formula	symmetry	theory	density [g/cm³]	mean distance to the nearest neighbour [Å]	lattice constant a [Å]	lattice constant c [Å]	mean distance from the La site to its 6 nearest neighbours [Å]
tetragonal Pb₂LaNbO₆	P4/mmm, tetragonal	PBEsol	7.751	2.245	4.312	8.553	2.233